formula  space group  system  theory  result
full-Heusler Fe2NbAl  Fm-3m  T/K = 600  r2SCAN  wavenumber below which modes carry 50% of the heat in a polycrystal with 100 nm grains 167 1/cm; wavenumber below which modes carry 90% of the heat in a polycrystal with 100 nm grains 283 1/cm
B1 rubidium chloride  -  mobile electrons  HSE06 with spin–orbit coupling  S at carrier concentration 1e+18 cm⁻³ and T = 600 K -473 uV/K; S at carrier concentration 1e+19 cm⁻³ and T = 600 K -279 uV/K; S at carrier concentration 1e+20 cm⁻³ and T = 600 K -110 uV/K